{"formula": "OH-terminated amorphous SiO2 (4.1 OH nm⁻²)", "case": "reaction O-H* + MoCl5 → O-MoCl4* + HCl at a full inhibitor layer of dichlorodimethylsilane (bound by SiMe2Cl2 + H* → SiC2H6Cl* + HCl; 2.8 per nm²), supercell area of 1.45 nm²", "xc": "r2SCAN+rVV10", "remark": "one patch of a glass that a learned potential made; the slab has a lower form", "reacting H-Cl distance at the transition state [Å]": 1.69, "reacting Mo-O distance at the transition state [Å]": 1.98, "reacting O-H distance at the transition state (shortest of 3) [Å]": 0.99, "reacting O-H distance at the transition state (longest of 3) [Å]": 1.83, "reacting Mo-Cl distance at the transition state [Å]": 2.50}